Calculated properties

the reaction N2H4* → 2 NH2* on W(110) was studied in RPBE//rev-vdW-DF2, where its activation barrier relative to the adsorbed reactant equals 0.26 eV and its TS energy vs. gas-phase reactant equals -0.77 eV.
Within optB88-vdW//rev-vdW-DF2, the reaction CH3CH(CH3)CH2C(CH3)CH3* → CH3CH(CH3)CHC(CH3)CH3* + H* on Ru(10-15) (remark: the same calculation in rev-vdW-DF2 missed its lab check) is found to have an activation barrier relative to the adsorbed reactant of 0.09 eV.
CH<sub>3</sub>C(O)CC(CH)O* → CH<sub>2</sub>C(O)CC(CH)O* + H* on Mo(110) was studied in rev-vdW-DF2 (remark: this method missed its lab check), where its activation barrier relative to the adsorbed reactant equals 0.87 eV.
Within r2SCAN+rVV10//rev-vdW-DF2, NH<sub>2</sub>NH* → NHNH* + H* on Ni(111) (remark: the same calculation in rev-vdW-DF2 missed its lab check) is found to have an activation barrier relative to the adsorbed reactant of 1.46 eV.
Within r2SCAN+rVV10//rev-vdW-DF2, the reaction CH2CH* → CH2* + CH* on Rh(111) (remark: the same calculation in rev-vdW-DF2 missed its lab check; the slab's lower magnetic state isn't used) is found to have an activation barrier relative to the adsorbed reactant of 0.93 eV.
Within r2SCAN+rVV10//rev-vdW-DF2, the reaction HMe-amd* → Me-amd* + H* on Co/Si-terminated CoSi(100) (HMe-amd: N,N'-dimethylacetamidine, Me-amd: N,N'-dimethylacetamidinate) (remark: the same calculation in rev-vdW-DF2 missed its lab check; the slab's lower magnetic state isn't used) is found to have an activation barrier relative to the adsorbed reactant of 0.66 eV and a TS energy vs. gas-phase reactant of -1.50 eV.
the dissociation of adsorbed CH<sub>2</sub>CCHCCH into adsorbed CH<sub>2</sub>CCHCC and H on the Al/Rh-terminated RhAl(110) surface was studied in r2SCAN+rVV10//rev-vdW-DF2 (remark: the same calculation in rev-vdW-DF2 missed its lab check), where its activation barrier relative to the adsorbed reactant equals 1.25 eV and its TS energy vs. gas-phase reactant equals -2.44 eV.
Within optB88-vdW//rev-vdW-DF2, formation of cyclo[CCH<sub>2</sub>CH<sub>2</sub>CHCH(O)CH<sub>2</sub>CH<sub>2</sub>CH]* and H* from cyclo[CH(O)CH<sub>2</sub>CH<sub>2</sub>CHCHCH<sub>2</sub>CH<sub>2</sub>CH]* on the Ir(211) facet (remark: the same calculation in rev-vdW-DF2 missed its lab check) is found to have an activation barrier relative to the adsorbed reactant of 0.17 eV.